Computed values

r2SCAN+rVV10 predicts that amorphous silicon calcium aluminum oxynitride (Si₀.₅₃Ca₀.₃₆Al₀.₁₁O₀.₆₆₅N₀.₆₁₄) (remark: a learned potential made the glass) has a density of 2.952 g/cc, an elastic modulus (E) of 120 GPa, a mean coordination of the cations of 4.76, an average bond distance of 2.055 Å and a formation energy per atom of -2.25 eV/atom.
r2SCAN predicts that Ta<sub>62</sub>Cu<sub>38</sub> metallic glass (remark: a learned potential made the glass) has a density of 14.21 g/cc, a mean coordination number of 12.5, an average bond distance of 2.833 Å and a formation energy per atom of 0.169 eV/atom.
r2SCAN+rVV10 predicts that a-HfO<sub>2</sub>-La<sub>2</sub>O<sub>3</sub>-Al<sub>2</sub>O<sub>3</sub>-Y<sub>2</sub>O<sub>3</sub> (molar ratio 49.6:19.5:18:12.8) (remark: a learned potential made the glass) has a density of 6.582 g/cc, an elastic modulus (E) of 118 GPa, a mean coordination of the cations of 6.06, an average bond distance of 2.213 Å and a formation energy per atom of -3.66 eV/atom.
r2SCAN with HSE06's shift predicts that a-Ge<sub>44</sub>Se<sub>36</sub>Ga<sub>20</sub> (remark: a learned potential made the glass; this method failed a lab check: Tauc gap, between like materials) has a calculated E<sub>Tauc</sub> of 0.780 eV.
r2SCAN+rVV10 predicts that a-Bi<sub>2</sub>O<sub>3</sub>-PbO-Al<sub>2</sub>O<sub>3</sub> (molar ratio 41.4:43.8:14.8) (remark: a learned potential made the glass) has a density of 7.701 g/cc, an elastic modulus (E) of 41.4 GPa, a mean coordination of the cations of 4.57, an average bond distance of 2.208 Å and a formation energy per atom of -1.64 eV/atom.
r2SCAN predicts that a-Te<sub>57</sub>Ge<sub>29</sub>Ga<sub>14</sub> (remark: a learned potential made the glass) has a static k value of 23.5.
r2SCAN+rVV10 predicts that amorphous Hf50Si50 oxide (remark: a learned potential made the glass) has a density of 5.676 g/cc, an elastic modulus (E) of 102 GPa, a mean coordination of the cations of 5.04, an average bond distance of 1.901 Å and a formation energy per atom of -3.29 eV/atom.
r2SCAN gives a-TiO<sub>2</sub>-MgO-ZrO<sub>2</sub> (molar ratio 50:34:16) (remark: a learned potential made the glass) a static k value of 23.2.
r2SCAN with HSE06's shift predicts that a-Si<sub>0.64</sub>N<sub>0.09</sub>H<sub>0.27</sub> (density 2.093 g/cm³) (remark: a learned potential made the glass; this method failed a lab check: refractive index) has a refractive index at a wavelength of 633 nm of 3.349.
r2SCAN gives a-HfO<sub>2</sub>-Y<sub>2</sub>O<sub>3</sub>-Al<sub>2</sub>O<sub>3</sub> (molar ratio 73.4:19:7.6) (remark: a learned potential made the glass) a static k value of 16.5.
r2SCAN gives a-HfO<sub>2</sub>-Al<sub>2</sub>O<sub>3</sub>-Ta<sub>2</sub>O<sub>5</sub> (molar ratio 66.7:24.7:8.7) (remark: a learned potential made the glass) a static k value of 15.8.
r2SCAN gives amorphous Fe62Ti14Co13Nb11 (remark: a learned potential made the glass) a density of 7.500 g/cc, a mean coordination number of 12.6, an average bond distance of 2.667 Å and a formation energy per atom of 0.0475 eV/atom.
r2SCAN gives a-As<sub>40</sub>Ge<sub>10</sub>Se<sub>50</sub> (remark: a learned potential made the glass) a static k value of 10.4.
r2SCAN+rVV10 predicts that a-S<sub>49</sub>Sb<sub>27</sub>Ge<sub>12</sub>Se<sub>12</sub> (remark: a learned potential made the glass) has a density of 3.894 g/cc, an elastic modulus (E) of 18.3 GPa, a mean coordination number of 2.54, an average bond distance of 2.433 Å and a formation energy per atom of -0.227 eV/atom.
r2SCAN+rVV10 predicts that a-Nb<sub>2</sub>O<sub>5</sub>-Ta<sub>2</sub>O<sub>5</sub>-ZrO<sub>2</sub> (molar ratio 50.4:17.6:31.9) (remark: a learned potential made the glass) has a density of 4.928 g/cc, an elastic modulus (E) of 71.2 GPa, a mean coordination of the cations of 5.58, an average bond distance of 1.978 Å and a formation energy per atom of -3.01 eV/atom.
r2SCAN with HSE06's shift predicts that a-As<sub>42</sub>Se<sub>35</sub>Ag<sub>23</sub> (remark: a learned potential made the glass) has a refractive index at a wavelength of 1550 nm of 4.218.
r2SCAN predicts that a-Si<sub>0.68</sub>N<sub>0.12</sub>H<sub>0.2</sub> (density 2.341 g/cm³) (remark: a learned potential made the glass) has a static k value of 15.6.
r2SCAN with HSE06's shift predicts that a-Zr<sub>0.56</sub>Hf<sub>0.44</sub>O<sub>2</sub> (remark: a learned potential made the glass) has a calculated E<sub>Tauc</sub> of 5.10 eV and a refractive index at a wavelength of 633 nm of 2.161.
r2SCAN+rVV10 gives a-Te<sub>77</sub>Se<sub>14</sub>Ge<sub>9</sub> (remark: a learned potential made the glass) a density of 5.432 g/cc, an elastic modulus (E) of 18.9 GPa, a mean coordination number of 2.34, an average bond distance of 2.711 Å and a formation energy per atom of 0.0651 eV/atom.
r2SCAN+rVV10 gives a-Ge<sub>37</sub>Te<sub>30</sub>As<sub>28</sub>Sb<sub>5</sub> (remark: a learned potential made the glass) a density of 5.331 g/cc, an elastic modulus (E) of 31.6 GPa, a mean coordination number of 3.08, an average bond distance of 2.592 Å and a formation energy per atom of 0.0909 eV/atom.
r2SCAN with HSE06's shift gives a-In<sub>0.77</sub>Zn<sub>0.23</sub>O<sub>1.385</sub> (remark: a learned potential made the glass) a refractive index at a wavelength of 633 nm of 2.155.
r2SCAN with HSE06's shift gives a-SiO<sub>2</sub>-P<sub>2</sub>O<sub>5</sub>-ZnO (molar ratio 70.1:13:16.9) (remark: a learned potential made the glass) a calculated E<sub>Tauc</sub> of 5.96 eV and a refractive index at a wavelength of 633 nm of 1.508.
r2SCAN predicts that a-Ta<sub>2</sub>O<sub>5</sub>-Al<sub>2</sub>O<sub>3</sub>-MgO-SiO<sub>2</sub> (molar ratio 25:22.1:27.9:25) (remark: a learned potential made the glass) has a formation energy per atom of -2.997 eV/atom.
r2SCAN with HSE06's shift gives a-Sb<sub>37</sub>Se<sub>32</sub>Ge<sub>31</sub> (remark: a learned potential made the glass; this method failed a lab check: Tauc gap, between like materials) a calculated E<sub>Tauc</sub> of 0.384 eV.
r2SCAN with HSE06's shift gives a-Si<sub>0.57</sub>Al<sub>0.26</sub>Zr<sub>0.11</sub>B<sub>0.06</sub>O<sub>0.83</sub>N<sub>0.68</sub> (remark: a learned potential made the glass) a calculated E<sub>Tauc</sub> of 4.08 eV and a refractive index at a wavelength of 633 nm of 1.852.
r2SCAN with HSE06's shift predicts that amorphous Nb53Ta47 oxide (remark: a learned potential made the glass) has a calculated E<sub>Tauc</sub> of 4.17 eV and a refractive index at a wavelength of 633 nm of 2.121.
r2SCAN with HSE06's shift gives a-Te<sub>68</sub>Ge<sub>20</sub>Se<sub>12</sub> (remark: a learned potential made the glass) a refractive index at a wavelength of 1550 nm of 4.033.
r2SCAN predicts that a-Ni<sub>66</sub>Pd<sub>18</sub>N<sub>10</sub>P<sub>6</sub> (remark: a learned potential made the glass) has a density of 8.914 g/cc, a mean coordination number of 11.3 and an average bond distance of 2.501 Å.
r2SCAN gives a-HfO<sub>2</sub>-Y<sub>2</sub>O<sub>3</sub>-Ta<sub>2</sub>O<sub>5</sub> (molar ratio 74.2:19.5:6.3) (remark: a learned potential made the glass) a static k value of 19.3.
r2SCAN+rVV10 predicts that amorphous Si94N6 at 2.281 g/cm³ (remark: a learned potential made the glass) has an elastic modulus (E) of 117 GPa, an average bond distance of 2.314 Å, a formation energy per atom of 0.162 eV/atom and a pressure (−Tr(σ)/3) of -1.5 GPa.
r2SCAN+rVV10 gives a-Ta<sub>2</sub>O<sub>5</sub>-Al<sub>2</sub>O<sub>3</sub> (molar ratio 66:34) (remark: a learned potential made the glass) a density of 6.480 g/cc, an elastic modulus (E) of 96.0 GPa, a mean coordination of the cations of 5.20, an average bond distance of 1.906 Å and a formation energy per atom of -3.07 eV/atom.
r2SCAN with HSE06's shift gives a-Se<sub>87</sub>As<sub>13</sub> (remark: a learned potential made the glass; this method failed a lab check: Tauc gap, between like materials) a calculated E<sub>Tauc</sub> of 1.37 eV.